Computed values

Pb6SiO8 in #186; PBEsol; density 7.881 g/cm³; mean distance to the nearest neighbour 2.005 Å; lattice constant a 7.470 Å; lattice constant c 12.20 Å; mean distance from the Pb site to its 2 nearest neighbours 2.184 Å
ordered AlP0.5Sb0.5 in #156; PBEsol; volume 24.6 Å³ per atom
TiZrBa2O6 in #123, +4.5% uniaxial strain along [001]; LDA; mean transverse strain -1.213 %
Sc3V2Si3 in P63/mcm; PBE; energy of formation -0.68 eV per atom